At the HSE06 level, an O atom (bonded to 1 H at 0.97 Å and 3 Zr at 2.16 to 2.37 Å; bonded to the added H; 4.5 Å into the amorphous ZrO2 from the interface) at interstitial H (charge +1; 4.6 Å into the amorphous ZrO2 from the interface) in a stack of a-ZrO2 on a-SiO2 (remark: one small model of the interface) shows a net charge on O from ground-state IAO population analysis of -0.75 e.
At the G0W0@ωB97X-D3(BJ)//ωB97X-D3(BJ) level, gaseous S(NH2)2 (name: diamidosulfur) shows a binding energy of occupied level 1, counted from the highest, with levels of like energy grouped of 9.2 eV, a binding energy of occupied level 2, counted from the highest, with levels of like energy grouped of 10.0 eV, a binding energy of occupied level 3, counted from the highest, with levels of like energy grouped of 11.0 eV, a binding energy of occupied level 4, counted from the highest, with levels of like energy grouped of 13.3 eV, a binding energy of occupied level 5, counted from the highest, with levels of like energy grouped of 16.6 eV and a binding energy of occupied level 6, counted from the highest, with levels of like energy grouped of 17.1 eV.
At the ωB97M-V/C-PCM//B3LYP-D4 level, the oxidation of the Ge–S bond in the GeS2 cluster model GeH2(OH)-SGeH3 by H2O2 in aqueous solution (stepwise oxidation mechanism, 3 additional explicit waters, etchant concentration 1 mol/L) (remark: this method missed its lab check; the change with temperature is unreliable; B3LYP-D4 and ωB97M-V disagree, so the saddle may be misplaced; probably too high, as this functional overestimates saddles with a long O-O bond) shows a common logarithm of the transition-state theory (TST) rate per bond per second in 1 molar etchant at 80 °C of -11.5.
At the optB88-vdW on rev-vdW-DF2 geometries level, an ordered monolayer of the alkyne C10H18 (R-C≡CH → RCC* + ½ H2, R = octyl) on bare Ir(111) (4.49 molecules per nm², 2 per cell) (remark: this kind of calculation missed its lab check; such changes were mostly too negative; noisy by about 0.05 eV) shows a work function shift ΔΦ on coating of -1.86 eV.